Simulation summary

Compound, Symmetry, Theory, Remark, Enthalpy of mixing ΔH_mix from the Fm-3m end members Cs2SnCl6 and Cs2SnBr6 [meV per atom]
Cs2SnBr2Cl4, No. 139, PET-OMat-S (machine-learned potential), doubtful: the cell and its end members may not have kept one structure, 2.487
Cs2SnBr4Cl2, No. 139, optB88-vdW, -, 5.777